Computed values

AlSiO3 (P-31m, no. 162) / r2SCAN+rVV10 / net magnetization: 0.0 μB per atom
Cu2MgSiTe3S (Cm, no. 8) / r2SCAN / net magnetization: 0.0 μB per atom
CuPt2Se4 (Fd-3m, no. 227) / r2SCAN+rVV10 / net magnetization: 0.0 μB per atom
ZrTaC2 (R-3m, no. 166) / r2SCAN / net magnetization: 0.0 μB per atom